Simulation summary

formula & symmetry & case & functional & lowest eigenvalue of the elastic dipole tensor in charge state 0 (positive for lattice expansion) [eV] & middle principal value of the elastic dipole tensor P$_{ij}$ at q = 0 (positive = expands the crystal) [eV] & largest eigenvalue of the defect force-dipole tensor at charge 0 (positive when the defect expands the lattice) [eV] \\
\hline
diamond cubic Si & Fd$\bar{3}$m & Se$_\text{Si}$–N$_\text{Si}$ pair, lowest-energy configuration for each charge state & DFT-HSE06 & -17.4 & -17.4 & 1.5 \\